Simulation summary

crystal & space group & case & method & result \\
\hline
Ir1 O8 Ti2 W1 & Cmm2 & -0.75% uniaxial strain parallel to [001] & PET-OMAD-S (machine-learned potential) & V/N 11 Å³/atom \\
Cr5 Cu1 Se8 & F-43m & - & MACE-MPA-0 (machine-learned potential) & formation energy -0.5 eV atom⁻¹ \\